Bi_Ca in pyrochlore calcium pyroniobate (1/8 substitution) was studied in AK13, where its theoretical maximum gap around the Fermi energy equals 1.754 eV and its theoretical electronic gap between occupied and empty levels equals 0.000 eV. When undoped Ca2Nb2O7 (phase not stated) is measured, the band gap is 4.3 eV (powder).
Within DFT (LDA), the rhombohedral Zr3O2(10-11) surface in R-3c, rhombohedral (thickness t = 13.8 Å) is found to have an average DOS within approximately ±0.2 eV of the Fermi level of 0.509 states/eV per atom.
Hf_Zn^0 (site 3 of 4) in monoclinic HfZr2NbZn8 in Cm, monoclinic (36-atom cell, μi = μi(pure element)) was studied in MACE-MPA-0 (machine-learned potential), where its defect formation enthalpy ΔHf equals 0.84 eV.
Zn_Sn in A15 niobium-three-tin in Pm-3n, cubic (1/8 substitution) was studied in DFT-r2SCAN (remark: doubtful: the average over energy may be far from the value at the Fermi level itself, and can even change the other way), where its average DOS within approximately ±0.4 eV of the Fermi level equals 1.131 states/eV per atom.
the monoclinic Cs2SiH2F4(010) surface in C2/m, monoclinic (thickness t = 11.8 Å) was studied in DFT-HSE06, where its theoretical lowest direct band-gap energy E_dir equals 5.302 eV.
A neutral Ga vacancy (site 2 of 2) in InGa2AlP4 in P1 (48-atom cell, from the pure elements) was studied in DFT-r2SCAN (remark: doubtful), where its defect formation enthalpy ΔHf equals 4.95 eV.
Within HSE03, the cubic MgZrRuRh(110) surface in F-43m, cubic (thickness t = 6.7 Å) is found to have an average DOS within approximately ±0.2 eV of the Fermi level of 0.529 states/eV per atom.
Within DFT-HSE06, the (001) surface of CoAsTe in P213 (14.8 Å film) is found to have a γ_surf of 0.91 J/m2.
Within WC, the monoclinic MgHgS2(010) surface in Cm, monoclinic (thickness t = 9.4 Å) (remark: doubtful: the cell's symmetry or starting geometry may have kept it from a lower structure) is found to have an ionization potential (IP) of 5.60 eV.
tetragonal Mn2AgAuCu2Al2 in P-4m2, tetragonal was studied in DFT (LDA) (remark: doubtful: it includes the strain energy of another functional's geometry), where its E_mix (ref. MnAuCuAl and MnAgCuAl, both F-43m) equals 1.375 meV atom⁻¹.
Ti substituting for Zr in ZrTaC2 in R-3m (1 in 8) was studied in BEEF-vdW (remark: doubtful: it includes the strain energy of another functional's geometry), where its substitution energy E_sub equals 0.33 eV.
Pd_Rh in orthorhombic CrIr2Rh in Ama2, orthorhombic (1/8 substitution) was studied in DFT-r2SCAN, where its average DOS within approximately ±0.4 eV of the Fermi level equals 0.919 states/eV per atom, its spin polarization near EF equals 31.92 %, its net spin magnetisation per cell equals 10.47 Bohr magnetons and its maximum atom-resolved spin moment equals 2.480 Bohr magnetons.
The (100) surface of Al2BiSbO8 in Cmmm (9.6 Å film) was studied in DFT-r2SCAN, where its γ_surf equals 2.04 J/m2.
monoclinic silver metaborate in C2/c, monoclinic was studied in r2SCAN+D3(BJ), where its average volume per atom equals 12.0 Å³/atom.
cubic Nb4Mn4Ru4AlGa3 in P-43m, cubic was studied in DFT-r2SCAN (remark: doubtful: it includes the strain energy of another functional's geometry), where its E_mix (ref. NbMnRuGa and NbMnRuAl, both F-43m) equals -1.229 meV atom⁻¹.
Br_S (next to 2 Cd and 2 Zn) in monoclinic Mg2CdZn3S6 in Cm, monoclinic (1/12 substitution) was studied in DD-RSH-CAM (remark: doubtful: a hybrid seldom loses a moment, so this one has probably kept a false state from its start), where its theoretical maximum gap around the Fermi energy equals 3.054 eV, its theoretical electronic gap between occupied and empty levels equals 0.000 eV, its net spin magnetisation per cell equals 0.000 Bohr magnetons and its maximum atom-resolved spin moment equals 0.000 Bohr magnetons.
Within PET-OMat-S (machine-learned potential), Ta_Mo (site 4 of 4) in tetragonal Mo4Ge3Si5 in P4mm, tetragonal (1/16 substitution) is found to have a substitution energy E_sub of 0.10 eV.
Al_Ga (site 2 of 3) in monoclinic In3Ga3PAs5 in Cm, monoclinic (1/9 substitution) was studied in r2SCAN+SOC (remark: doubtful: it includes the strain energy of another functional's geometry), where its substitution energy E_sub equals -0.39 eV.
The (100) surface of rammelsbergite (NiAs2) in Pnnm (7.1 Å film) was studied in DFT (LDA) (remark: doubtful: it includes the strain energy of another functional's geometry), where its γ_surf equals 1.63 J/m2.
Within DFT-PBEsol, Sr_i^0 in tetragonal Cs2Sr2AsSb in P4mm, tetragonal (24-atom cell, μi = μi(pure element)) is found to have a defect formation enthalpy ΔHf of 1.41 eV.
Y substituting for Ba in BaLaTi2O6 in P4/mmm (1 in 4) was studied in r2SCAN+SOC (remark: doubtful: it includes the strain energy of another functional's geometry), where its substitution energy E_sub equals 1.03 eV.
Within r2SCAN+D3(BJ)-ATM, the rhombohedral Ba2PtGa(11-20) surface in R3m, rhombohedral (thickness t = 4.5 Å) is found to have an average DOS within approximately ±0.2 eV of the Fermi level of 0.669 states/eV per atom.
V_Sr^0 in orthorhombic BaSrFeO4 in Cmcm, orthorhombic (calculated in a cell of 28 atoms) was studied in DFT-r2SCAN, where its average DOS within approximately ±0.4 eV of the Fermi level equals 0.167 states/eV per atom, its spin polarization near EF equals -8.70 %, its net spin magnetisation per cell equals 14.06 Bohr magnetons and its maximum atom-resolved spin moment equals 2.939 Bohr magnetons.
Within DFT-PBEsol, triclinic Hf4AlGaS in P-1, triclinic is found to have an average volume per atom of 18.6 Å³/atom.